crystal & symmetry & case & method & substitution energy [eV] \\
\hline
Ga2Se2Te & I41md & Pd substituting for Ga, 1 in 12 & r2SCAN meta-GGA & 2.50 \\